{"formula": "TaWS2Te2", "sg": "P3m1", "case": "under biaxial strain of -3.6% in the (0001) plane, other dimensions fixed", "xc": "rev-vdW-DF2", "remark": "doubtful: the average over energy may be far from the value at the Fermi level itself, and can even change the other way", "N(E) within ~0.4 eV of E_F [states/eV per atom]": 0.491}
{"formula": "Ta8Ru3Cu", "sg": "P4/mmm", "xc": "BEEF-vdW", "N(E) within ~0.4 eV of E_F [states/eV per atom]": 0.788}
{"formula": "tetragonal Nb5Ge3", "case": "ε_biax = +1% in the (100) plane", "xc": "GAM", "N(E) within ~0.4 eV of E_F [states/eV per atom]": 0.464}
{"formula": "TiRuSi", "sg": "Pnma", "case": "[010] axis strained uniaxially by -1%", "xc": "hybrid DFT (HSE06)", "remark": "doubtful: the average over energy may be far from the value at the Fermi level itself, and can even change the other way", "N(E) within ~0.4 eV of E_F [states/eV per atom]": 0.181}
{"formula": "CoPt4", "sg": "I4/mmm", "case": "magnetic moments reversed on every other (101) plane", "xc": "DFT (r2SCAN)", "N(E) within ~0.4 eV of E_F [states/eV per atom]": 1.119, "largest local magnetic moment (spin contribution) [μ_B]": 2.142}
{"formula": "rock-salt nickel(II) oxide", "xc": "EV93", "remark": "doubtful", "N(E) within ~0.4 eV of E_F [states/eV per atom]": 0.294, "largest local magnetic moment (spin contribution) [μ_B]": 1.606, "lab value": "ordered moment = 1.81 μB (for Ni, neutron diffraction)"}
{"formula": "NpAlGa", "sg": "P6/mmm", "case": "ε_biax = +1.2% in the (0001) plane", "xc": "HISS", "remark": "doubtful: the cells may be in different spin or electronic states, so their differences needn't come from the stated change", "N(E) within ~0.4 eV of E_F [states/eV per atom]": 0.426, "spin polarisation in the vicinity of the Fermi level [%]": 6.41, "largest local magnetic moment (spin contribution) [μ_B]": 3.908}
{"formula": "CaRhAs", "sg": "P213", "xc": "rMS-RPBEl", "N(E) within ~0.4 eV of E_F [states/eV per atom]": 0.330}